DFT results

CrWTiHf2N5 in Imm2, no. 44
functional: DFT-PBEsol
density of states within about 0.2 eV of the Fermi energy: 0.397 states/eV per atom
DOS spin polarization near E_F: -8.01 %
maximum site-projected spin moment: 2.029 μB

Ta2AuAg in Pmma, no. 51
functional: DFT-PBEsol
density of states within about 0.2 eV of the Fermi energy: 0.876 states/eV per atom

HfNbCoSi2 in C2/m, -1.5% biaxial strain in the (010) plane
functional: DFT-r2SCAN
density of states within about 0.2 eV of the Fermi energy: 0.518 states/eV per atom
E_strain: 6.730 meV per atom
mean in-plane normal stress in the tension-positive convention: -5.119 GPa

WAs2 (tungsten diarsenide) in C2/m, no. 12
functional: WC
density of states within about 0.2 eV of the Fermi energy: 0.397 states/eV per atom